crystal & space group & system & method & remark & result \\
\hline
monoclinic IrSbAs(001) surface & P21/c, no. 14 & 8.8 Å film & PET-MAD-S 1.6+D3(BJ) (machine-learned potential) & - & surface formation energy 1.51 J/m^2 \\
hexagonal InHf5 & P-62m, no. 189 & - & r2SCAN+D3(BJ) & doubtful: it includes the strain energy of another functional's geometry & E_form -0.09 eV per atom \\